## aqueous cleavage of the Si-O bond of SiF3-OSO2OH (a cluster model of SiO2 in sulfuric acid) by OH⁻, 3 further explicit waters, etchant at 1 mol/L, associative path
ωB97M-V/C-PCM//B3LYP-D4 results
remark: this method missed its lab check
reactant-complex free energy at 25 °C, referenced to the free reactants: -141.7 kJ/mol
G_rel of the 1st intermediate (adduct, T = 25 °C, referenced to separated reactants): -164.6 kJ/mol
relative free energy of the second transition structure (H transfer) at 25 °C, with the sum of the isolated reactants set to zero: -151.8 kJ/mol
ΔG(IM2) relative to isolated reactants (adduct, T = 25 °C): -172.8 kJ/mol
Gibbs free energy of TS3 (Si-O bond cleavage) relative to the separated reactants at 25 °C: -151.6 kJ/mol
Gibbs free energy of the product complex relative to the separated reactants at 25 °C: -172.9 kJ/mol

## Σ29 (423)[11-2] symmetric tilt grain boundary in diamond-cubic Ge
r²SCAN results
remark: not checked against measurements; a lower structure may exist; the work of separation may be too high; may not be converged; may depend on the cell's size
work of separation per unit area: 1.76 J/m²

## unimolecular decomposition TaH⁻ → Ta⁻ + H in vacuum
ωB97M-V//ωB97X-D3(BJ) results
remark: not checked against measurements; includes a large, rough spin-orbit shift; an atom's spin-orbit lowering may be too small
ΔE_diss(0 K): 3.25 eV

## MoO2Cl2 adsorbed on a free monolayer of WS2, coverage 0.72 per nm², intact
r2SCAN+rVV10 results
smallest interatomic distance between non-bonded adsorbate Mo and surface S atoms: 3.68 Å
largest change in Mo–O bond distance upon adsorption: 0.004 Å
largest change in Mo–Cl bond distance upon adsorption: 0.002 Å

## bare, unpassivated NiSi(010) (space group No. 62, Pnma setting, b shortest), O atom (bonded to C, and to Si of the surface) of intact adsorbed CF3COOH, coverage 0.89 per nm²
PBEsol ΔSCF on r2SCAN+rVV10 geometries results
remark: not checked against measurements; the thin slab distorts; the surface is metastable, as it has a lower form; at best metastable, as a reacted form is lower
O 1s binding energy shift relative to O bonded to C in gas-phase CF₃COOH (work function of the adsorbate-free surface added): -2.75 eV

## gaseous ZrOI2, name: diiodooxozirconium
CCSD(T)//ωB97X-D3(BJ) results
remark: not checked against measurements
vertical ionization energy: 9.84 eV
adiabatic ionization energy (AIE): 9.25 eV
electron affinity (adiabatic): 2.30 eV

## (2×1)-reconstructed Si(100) surface with one Si–OH and one Si–H per dimer, all Si–OH on the same side of the row, surface Si atom (bonded to H and 2 Si, and to C of the adsorbate; 1.4 Å below the adsorbate-free surface's top heavy atom) beside reacted CF3COOH (inserted into a surface Si-Si bond), coverage 0.85 per nm²
PBEsol ΔSCF on r2SCAN+rVV10 geometries results
remark: other products may be lower
Si 2p3/2 XPS binding energy referred to the vacuum level of the surface before adsorption and calibrated to a single measured peak: 104.25 eV
binding energy offset of the silicon 2p3/2 photoemission peak from the substrate's own peak: 0.54 eV

## Ni_3/θ-TaN(0001) with 1 ML NH occupying the next N sites, unreacted with the surface
GGA-PBEsol results
remark: the same calculation in r2SCAN+rVV10 missed its lab check; a much lower form may have been missed; rests on an intact structure that is metastable against reacting with the surface; an idealized termination
energy of the heaped or upright form less the flat-lying form: -1.33 eV

## reduced-density amorphous InGaZnO₄ (ρ = 5.53 g cm⁻³), O atom (neighbours Ga at 1.82 Å (which has 5 O), Ga at 1.88 Å (5 O), Zn at 1.92 Å (4 O); 3.46 Å from the defect) at interstitial H (charge -1; as H on metal; nearest metals In at 1.9 Å, In at 2.3 Å, Ga at 3.2 Å, In at 3.2 Å and In at 3.3 Å)
LAK ΔSCF on r2SCAN geometries results
remark: not checked against measurements; a learned potential made the glass; usually not the lowest form at this charge; without the cell's charged background, about 0.2 eV higher per unit of positive charge
O 1s BE shift vs. mean O BE of the defect-free film: 0.01 eV

## fcc Ir(111)/F (12.1 atoms/nm²)/fcc Ir(111) interface, listed from the bottom up, close-packed rows parallel, the two leads twinned
GGA-PBEsol results
remark: the same calculation in r2SCAN missed its lab check; an idealized interface
W_sep at the weakest cut: 1.34 J/m²

## a 5-layer stack of MoS2 in AbA BcB CbC BaB AcA stacking, sites lettered from the bottom, anions in capitals
r2SCAN+rVV10 results
remark: not checked against measurements
valence band maximum at the Γ point with respect to the top-surface vacuum level: -5.603 eV
proportion of the valence-band-edge state localised in layer 1 from the bottom: 2 %
proportion of the valence-band-edge state localised in layer 2 from the bottom: 11 %
proportion of the valence-band-edge state localised in layer 3 from the bottom: 30 %
proportion of the valence-band-edge state localised in layer 4 from the bottom: 42 %
proportion of the valence-band-edge state localised in layer 5 from the bottom: 15 %

## reaction 1/3 Rh(s) + CH3CH2I(g) → 1/3 RhI3(s) + 3/4 C(s) + 5/4 CH4(g)
optB88-vdW//rev-vdW-DF2 results
remark: not checked against measurements
electronic contribution to the reaction energy: -1.33 eV
reaction free energy ΔG(T = 200 °C, pi = 1 bar for each gas): -1.33 eV
reaction free energy ΔG(T = 300 °C, pi = 1 bar for each gas): -1.32 eV
reaction free energy ΔG(T = 400 °C, pi = 1 bar for each gas): -1.32 eV

## monoclinic HfO2(010) between TiN(001) electrodes with 3.7 more O per nm², O atom (bonded to 1 Ti at 1.93 Å and 2 Hf at 2.13 to 2.25 Å; 3.1 Å from the defect's centre; 2.1 Å into the monoclinic HfO2(010) from the electrode's outer plane) at O on N's site (in the electrode's outer plane) in a stack
PBEsol ΔSCF on r2SCAN geometries results
remark: atoms' shifts narrowly missed their lab check; one small model of the interface
defect-induced shift in the O 1s binding energy of the same atom: 0.05 eV
initial-state part of the defect-induced O 1s BE shift (same atom, with vs. without the defect): 0.07 eV
ΔEB^final(O 1s), screening term only, vs. the same atom without the defect: -0.02 eV

## gas-phase dissociative ionization e⁻ + Nb(NtBu)(NEt2) → Nb(NEt2) + NtBu⁺ (rearranged) + 2 e⁻
PBE0-D3(BJ)//ωB97X-D3(BJ) results
remark: not checked against measurements; a ground state's spin is unsure
0 K thermochemical threshold energy: 10.84 eV

## hydroxylated monoclinic HfO₂(1̄11) (2.3 terminal OH and 2.3 bridging OH per nm²) with adsorbed Mo(CO)₆, coverage 0.76 per nm², intact
rev-vdW-DF2//r2SCAN+rVV10 results
remark: not checked against measurements; a bond of the surface opens
adsorption energy (negative if bound): -0.75 eV

## Li/Nb co-doped rocksalt GaN with 12.5% Li and 12.5% Nb on the cation sites, stress-free, one quasi-random Ga36Li6Nb6N48 cell
r2SCAN+rVV10 results
remark: this method missed its lab check
energy difference from the wurtzite phase, E − E_wurtzite: 389.6 meV per formula unit

## reaction InHI(g) + e⁻ → InI⁺(g) + H(g) + 2e⁻
PBE0-D3(BJ)//ωB97X-D3(BJ) results
remark: not checked against measurements
0 K thermochemical threshold energy: 9.57 eV

## bare TiN(100), C atom (in C4F5; bonded to 2 C, and to Ti of the surface) of reacted hexafluorobutadiene (split into C4F5 (on Ti) and F (on Ti)), coverage 0.86 per nm²
r2SCAN ΔSCF on r2SCAN+rVV10 geometries results
remark: its lab check passed, but had no case like this; other products may be lower
C 1s BE (vs. EF, one-point calibration to experiment): 284.18 eV

## bare Mo(110), reaction HfCl4 → HfCl3* + Cl* at a full inhibitor layer of butylphosphonic acid (bound by BuPO3H2 → PC4H10O3* + ½ H2; 5.9 per nm²), less one molecule per cell,, 1.54 nm² cell
r2SCAN+rVV10 results
remark: an unconfirmed saddle; the reference layer relaxed to a lower form
qB(reacting Mo, TS) from Bader charge analysis: 0.28 e
qB(reacting Hf, TS) from Bader charge analysis: 2.40 e
qB(reacting Cl, TS) from Bader charge analysis: -0.68 e

## cubic zinc-blende GaN with 4.17% of the cations substituted by Lu, stress-free, one quasi-random Ga46Lu2N48 cell
r2SCAN+rVV10 results
CN_eff(Ga): 4.0
mean Ga bond length: 1.948 Å
CN_eff(Lu): 4.0
mean Lu bond length: 2.135 Å
CN_eff(N): 4.0
mean N bond length: 1.952 Å

## GaN(101̄0) with each surface Ga terminated by one F and each surface N by one H, etch step *NH + HCl(g) → Cl (on 1 Ga) + *NH-H (HCl splitting its H-Cl bond), 0.99 nm² cell
r2SCAN+rVV10 results
zero-point energy term ΔZPE in the reaction barrier from the adsorbed state: -0.06 eV
ZPE correction to the transition-state energy relative to the separated reactants: -0.02 eV
zero-point vibrational energy (ZPVE) correction to the pre-reaction adsorption energy: 0.04 eV
zero-point vibrational energy (ZPVE) contribution to the reaction energy from isolated reactants to product: 0.16 eV

## gas-phase ion-pair formation e⁻ + Mo(NtBu)F2 → MoF2⁻ + NtBu⁺ (rearranged) + e⁻
PBE0-D3(BJ)//ωB97X-D3(BJ) results
remark: not checked against measurements; a ground state's spin is unsure
0 K thermochemical threshold energy: 9.31 eV

## TiO₂ (brookite, 16 f.u.) with Be-for-Ti substitution (×1) and O vacancy (×1), lowest arrangement found, stress-free, space group P1
r2SCAN+rVV10 results
remark: not checked against measurements; the brookite cell is partly reconstructed; the brookite cell's phonons weren't tested
mean titanium–ligand distance: 1.927 Å
CN_eff(Ti): 5.4
mean beryllium–ligand distance: 1.655 Å
CN_eff(Be): 3.6

## cubic Sc2O3 (Ia-3), vacancy of O next to a vacancy of O, in its lowest form at each charge
DD-r2SCAN results
remark: the supercell may bias an open shell's anisotropy; not checked against measurements
lower bound over defect orientations of the formation energy change per unit tensile biaxial strain in the (001) plane, charge -1, Fermi level at VBM: -35 meV/%
biaxial strain coefficient of the defect formation energy ((001) plane, tensile positive), highest value over all orientations, charge state -1, Fermi energy at the valence-band edge: 0 meV/%
rate of change of the formation energy with uniaxial-stress tensile strain along [110], q = -1, Fermi energy at the valence band edge, lowest value over orientations: -37 meV/%
upper limit over orientations of the formation energy vs. tensile strain slope, uniaxial stress along [110], charge -1, Fermi energy at the valence band edge: 18 meV/%